{"formula": "(101)-oriented alpha-cristobalite SiO2 with 4.9 Q3 Si-OH surface sites per nm²", "case": "band of the antisymmetric C-H stretch of CH3 bonded to Si (6 modes per cell) at the reacting site before the step O-SiMe3* + WF6 → O-WF5* + SiMe3F (earlier: SiMe3(NMe2) binds at O-H and loses NMe2 as HNMe2), A_cell = 1.6 nm²", "xc": "DFT (PBEsol)", "average length of the bonds undergoing the stretching vibration [angstrom]": 1.104}
{"formula": "monoclinic HfO2", "sg": "P21/c", "case": "F–Ca defect pair (F_i–Ca_Hf), q = -3", "xc": "r2SCAN meta-GGA", "Bader effective charge of an individual O atom at a distance of 2.0 Å from the defect center [e]": -1.27, "Bader effective charge of an individual O atom at a distance of 2.1 Å from the defect center [e]": -1.27, "Bader effective charge of an individual O atom at a distance of 2.6 Å from the defect center [e]": -1.35, "Bader effective charge of an individual O atom at a distance of 2.7 Å from the defect center [e]": -1.28, "Bader effective charge of an individual Hf atom at a distance of 2.8 Å from the defect center [e]": 2.64, "mean Bader charge per atom for 2 O atoms lying 3.0 Å from the defect center [e]": -1.29}